* HCl-mediated Ga–N bond scission in the GaN model cluster Ga(OH)<sub>2</sub>(H<sub>2</sub>O)-NH<sub>2</sub> in water, 3 additional explicit water molecules, 1 M preassociated etchant, incoming ligand binds to the metal first: r2SCAN-D4/SMD//B3LYP-D4 (remark: this method missed its lab check; includes the metal's uptake of water; the metal may hold too few waters) Gibbs energy of the reactant complex relative to the separated reactants (25 °C) -18.9 kJ/mol, Gibbs energy of the first transition state relative to the separated reactants (Ga-Cl forms, 25 °C) -12.9 kJ/mol, Gibbs energy of the intermediate relative to the separated reactants (with the bond whole and a new group other than water on the metal, 25 °C) -30.1 kJ/mol, Gibbs energy of the second transition state relative to the separated reactants (Ga-N breaks, 25 °C) 7.7 kJ/mol, Gibbs energy of the product complex relative to the separated reactants (25 °C) -38.2 kJ/mol
* amorphous Al<sub>2</sub>O<sub>3</sub> with 7.2×10¹⁴ OH/cm², reaction MoF6 → MoF5* + F* at a full inhibitor layer of bis(dimethylamino)dimethylsilane (bound by SiMe2(NMe2)2 + H* → SiC4H12N* + C2H7N; 1.8 per nm²), supercell area 1.11 nm², p<sub>gas</sub> = 10 Pa: transition-state theory on r2SCAN+rVV10 (remark: not checked against measurements; from a constrained structure, not a true saddle; in the adsorbed product the ligand only bridges to the surface; one patch of a glass that a learned potential made; other bonds change too; the slab has a lower form; the top may be a constrained point on the way into the layer; with estimated vibrations) log10 of the reverse rate constant in s⁻¹ (400 °C) -3.1
* Si(100)-(2×1):Cl with one Cl on each dimer atom, etch step (*Si)SiCl3 + HCl(g) → *SiH + SiCl4(g) (HCl breaking the last Si-Si back bond; once the site has reacted with 2 Cl2; Ge in place of one of the site's Si neighbours), simulation cell with a 1.18 nm² cross-section parallel to the surface: HSE06-D3(BJ)//r2SCAN+rVV10 with a ωB97M-V cluster correction (remark: not checked against measurements; includes the strain of a crowded layer; other bonds change too) reaction energy (from the separated reactants to the separated products) -2.80 eV, reaction energy (from the separated reactants to the adsorbed products, before desorption) -3.18 eV, desorption energy of the gaseous product 0.38 eV
* orthorhombic I (space group Immm), r2SCAN-optimized geometry with lattice parameters a < b < c: r2SCAN + Boltzmann transport with a constant mean free path (remark: this method missed its lab check; without dispersion, so weakly bound layers or chains may lie too far apart; the lattice has imaginary phonons at 295 K in one or more functionals; so anisotropic that a polycrystal's value can lie far from the mean; numerically unsure, as it hardly conducts in one direction) apparent carrier density from the size of the mean Hall coefficient at 295 K 1.23 ×10²² cm⁻³